Q: What does PBEsol+D3(BJ) give for In2Al2GaP4As (space group Imm2) (remark: doubtful: it includes the strain energy of another functional's geometry)?
A: The formation energy referenced to the Imm2 phases of In2Al3P4As and In2Ga3P4As is -3.851 meV/atom.

Task: estimate the DFT-HSE06 result for Ti4N (space group Cmmm).
Answer: electronic density of states near the Fermi level (within about 0.2 eV) 0.300 states/eV per atom

Q: What does DFT-PBEsol give for tetragonal Ca5Se4Te (space group I4/m, tetragonal) (-1% biaxial strain parallel to (001))?
A: The static relative permittivity is 12.

Q: What does DFT-PBEsol give for rhombohedral In4GaP3As2 (space group R3m, rhombohedral)?
A: The average volume per atom is 25 Å^3/atom.

Task: estimate the DFT-PBEsol result for CdBe3STe3 (space group R3m).
Answer: frequency of the lowest Γ-point optical mode (negative values denote imaginary frequencies) 66.99 cm-1, one-third of the trace of the high-frequency dielectric tensor 7.587 and orientationally averaged refractive index in the long-wavelength limit 2.755

Task: estimate the M06 result for MgSe (space group P42/mnm) (+0.8% biaxial strain in the (100) plane).
Answer: computed smallest direct gap 4.381 eV
When unstrained MgSe (zinc blende, F-43m) is measured, the band gap is 4.05 eV (300 K).

Q: What does evGW0@r2SCAN give for NaHS (space group I4/m) (+2.4% biaxial strain in the (001) plane, other dimensions held)?
A: The computed smallest direct gap is 5.394 eV.

Task: estimate the DFT-PBEsol result for rhombohedral MgSn3S2Se2 (space group R-3m, rhombohedral).
Answer: E_form -0.6 eV per atom

Task: estimate the DFT-HSE06 result for rhombohedral InBiTe2 (space group R-3m, rhombohedral).
Answer: frequency of the lowest Γ-point optical mode (negative values denote imaginary frequencies) 36.27 cm-1

Task: estimate the DFT-r2SCAN result for orthorhombic FrPdSe2 (space group Cmcm, orthorhombic).
Answer: electronic density of states near the Fermi level (within about 0.2 eV) 0.850 states/eV per atom

Q: What does TASK give for tetragonal AgAlSiTe4 (space group I-4, tetragonal)?
A: The computed smallest direct gap is 2.479 eV.

Q: What does DFT-HSE06 give for monoclinic Ga2SbTe2Se2 (space group Cm, monoclinic)?
A: The electronic density of states near the Fermi level (within about 0.4 eV) is 0.384 states/eV per atom.